Computed values

Q: What does ωB97X-D3(BJ) give for gaseous Al(vinyl)⁺ (doublet, cation of: vinylaluminium)?
A: The centre-to-ligand Al–C distance is 1.941 Å.

Q: What does ωB97X-D3(BJ) give for the pre-reaction complex of the gas-phase ligand exchange Rh(CH₂CHCH₂)₃ + Al(C₂H₅)₃ → Rh(CH₂CHCH₂)₂(C₂H₅) + Al(CH₂CHCH₂)(C₂H₅)₂ (2S+1 = 1)?
A: The d(Al–C) for the bond formed by the reaction is 2.82 Å and the Mayer bond order of the new Al–C bond made by the reaction is 0.12.

Task: estimate the ωB97X-D3(BJ) result for the reactant complex of the gas-phase ligand exchange Ru(C2H5)Cp(CO)2 + AlH3 → RuHCp(CO)2 + AlH2(C2H5) (singlet).
Answer: d(Al–C) for the bond formed by the reaction 5.30 Å and Mayer bond order of the new Al–C bond made by the reaction 0.00

Task: estimate the ωB97X-D3(BJ) result for the reactant complex of the gas-phase reaction Al(CH3CH(CH3)O)(CH3)2 + SiF(OH)(OSiH3)2 → Al(OSiF(OSiH3)2)(CH3CH(CH3)O)(CH3) + CH4 (singlet; second reactant: a molecular model of a silanol beside a fluoride; surface modeled: silica).
Answer: d(Al–C) for the bond broken by the reaction 1.96 Å, Al-C Mayer bond order (bond broken by the reaction) 1.14, d(H–O) for the bond broken by the reaction 0.96 Å, H-O Mayer bond order (bond broken by the reaction) 0.90, d(Al–O) for the bond formed by the reaction 1.97 Å and Mayer bond order of the new Al–O bond made by the reaction 0.47